Calculated properties

Pt2SiSnTi2 in P-4m2, tetragonal, in the Ti2Pt2GeSi lattice; LAK; theoretical band gap: 1.1 eV
Cd2Y in Fd-3m, cubic; DFT (LDA); wavenumber of the lowest-lying optical phonon at the Brillouin zone centre (negative if imaginary): 52.69 cm^-1
CoTa2V3 in R-3m, rhombohedral; r²SCAN+rVV10; cell volume per atom: 14 Å³/atom
Ge3Si2Sn in P3m1, trigonal; DFT (PBEsol) (remark: without LO-TO splitting); maximum zone-center phonon frequency (no LO-TO splitting): 433 cm^-1
Ge2HfO8Zr in I-4m2, tetragonal, +0.8% equibiaxial strain in (100); DFT (r2SCAN); cell volume per atom: 12 Å³/atom
Ge2Si2TaTi in Amm2, orthorhombic; hybrid DFT (HSE06) (remark: doubtful: it includes the strain energy of another functional's geometry); formation energy from the elements: -0.3 eV atom⁻¹
MoGeSi in I4mm; BEEF-vdW; formation energy from the elements: -0.3 eV atom⁻¹
Cl3IInNaRb2 in Pm, monoclinic; DFT (r2SCAN); maximum zone-centre vibrational frequency of the computational cell: 174.8 cm^-1
YIn4As5 in I-4m2; PET-OMat-S (machine-learned potential); polycrystalline shear modulus in the Voigt-Reuss-Hill approximation: 12.27 GPa; Hill-averaged Young's modulus: 33.93 GPa; stiffness matrix element C11: 80.64 GPa; stiffness matrix element C12: 23.04 GPa; stiffness matrix element C13: 38.71 GPa; stiffness matrix element C33: 69.68 GPa
BrCl3KNa2Tl in Pm, monoclinic, -3% equibiaxial strain in (001); DFT (PBEsol); ΔE vs. the undeformed cell: 4.629 meV per atom; average in-plane stress (σxx + σyy)/2 (tensile > 0): -0.931 GPa
NiV4 in C2/m, monoclinic, +3% biaxial strain in (001), no Poisson relaxation; DFT (r2SCAN); density of states within about 0.2 eV of the Fermi energy: 1.035 states/eV per atom; ΔE vs. the undeformed cell: 29.34 meV per atom; average in-plane stress (σxx + σyy)/2 (tensile > 0): 11.78 GPa
Cu5Fe4 in I4/mmm, tetragonal; HISS (remark: doubtful: it relaxed to a cell whose proportions differ from the given one's by over 8%); cell volume per atom: 13 Å³/atom
Na2AgScCl6 in R-3; r²SCAN+D3(BJ)-ATM; static εr: 8
As2CaK2Mg in P-4m2, tetragonal; HISS (remark: doubtful); orientationally averaged effective hole mass (harmonic average): 1.575 m₀
S2Se4Sn2Ti in C2/m, monoclinic; r²SCAN+D3(BJ) (remark: without LO-TO splitting); maximum zone-center phonon frequency (no LO-TO splitting): 325 cm^-1
S2Sn in Pnnm, orthorhombic; DFT (PBEsol); cell volume per atom: 24 Å³/atom
InLaMgSc in F-43m, cubic; DFT (r2SCAN); formation energy from the elements: -0.4 eV atom⁻¹
Ru3Ta in P63/mmc, hexagonal; SevenNet-l3i5 (machine-learned potential); cell volume per atom: 15 Å³/atom
CdMg2Te4Zn in P-42m, tetragonal; PBEsol+U; orientationally averaged effective hole mass (harmonic average): 0.376 m₀; polycrystalline shear modulus in the Voigt-Reuss-Hill approximation: 14.27 GPa; Hill-averaged Young's modulus: 38.29 GPa; stiffness matrix element C11: 52.12 GPa; stiffness matrix element C12: 34.70 GPa
Al3InP2Sb2 in Cm, monoclinic; DFT (r2SCAN); cell volume per atom: 26 Å³/atom
Cl3Cu in C2/m, monoclinic; r²SCAN+D3(BJ) (remark: not the ground state); magnetic moment per atom: 0.5 μB/atom
Nb2P3 in P-6m2, hexagonal; DFT (LDA) (remark: doubtful: it includes the strain energy of another functional's geometry); formation energy from the elements: -0.8 eV atom⁻¹
Mo2Ni6Ru3W in C2/m, monoclinic, -3.6% biaxial strain in (001), no Poisson relaxation; vdW-DF2; density of states within about 0.4 eV of the Fermi energy: 0.927 states/eV per atom; ΔE vs. the undeformed cell: 63.35 meV per atom; average in-plane stress (σxx + σyy)/2 (tensile > 0): -22.30 GPa
IrZr2 in I4/mmm, tetragonal; optPBE-vdW; formation energy from the elements: -0.7 eV atom⁻¹